Computed values

compound	space group	system	functional	atomic volume [A^3/atom]
GaAl$_2$Zr$_6$C$_3$	C2/m	-1% equibiaxial strain in (001)	r2SCAN	16.9